r2SCAN+D3(BJ) predicts that a freestanding sheet of NbS₂F₂ [P1̄] (2-layer-thick film) has an ionization potential (IP) of 5.67 eV.
HSE gives Ir₂ZnGa [Cmmm] a DOS near EF (about ±0.4 eV) of 0.182 states/eV per atom.
HSE12s predicts that a sheet of InSiTe3 [P-31m] (1 layer) has an ionization potential (IP) of 5.73 eV.
PET-MAD-S 1.6 (machine-learned potential) gives La₂RhAs₂ [P6₃/mmc] a Hill-averaged shear modulus GH of 23.53 GPa, a polycrystalline Young's modulus (Hill) of 64.10 GPa, a C11 of 106.0 GPa, a C12 of 74.67 GPa, a C13 of 63.34 GPa and a C33 of 90.47 GPa.